rVV10 gives CH7Ga3O (No. 2) (remark: doubtful) a hole effective mass mh* harmonically averaged over directions of 0.832 mₑ.